With mBEEF, we obtain for a neutral Zn vacancy (4-fold site) in Ba2Au4Zn3Ga (space group P-4m2) (30-atom cell) a DOS near EF (about ±0.4 eV) of 0.463 states/eV per atom. With HSE06, we obtain for Cl incorporated on the F sublattice (Cl_F) in MnTiF6 (space group Fm-3m) (1 of 24 replaced) a substitutional energy of 2.76 eV.